Computed values

- aqueous [Pb(C6H5O7)(H2O)2]⁻, roughly square pyramidal, singlet, ligand bound by 1 alcohol OH and 2 carboxyl O, protonated at coordinated alcohol O; ligand, in any protonation state: citrate: B3LYP-D4/C-PCM with no outer waters smallest bond length r(Pb–O) to a ligand carboxyl group 2.364 Å, largest distance from Pb to a coordinated carboxyl O atom 2.458 Å, bond length from Pb to the ligand's alcohol OH 2.470 Å, d<sub>min</sub>(Pb–OH2) 2.686 Å, longest Pb–OH2 bond length 2.770 Å